Task: estimate the HSE06 result for Si on C's site near the interface of nitrided SiO2 on the polar faces of 4H-SiC (0.4 Å into the 4H-SiC from interface 2, the C face, (000-1), of 4H-SiC against nitrided SiO2, at a site bonded to 1 O + 3 Si, Fermi level at the VBM of 4H-SiC, against Si and graphite) (remark: one site in one model; not checked against measurements).
Answer: formation energy (charge +1) 0.06 eV and formation energy (charge 0) 0.18 eV